DFT results

rhombohedral ordered Sc₀.₄In₀.₄Ga₀.₂N (#160), (0001) plane strained biaxially by +1%; revPBE; calculated energy band gap 1.13 eV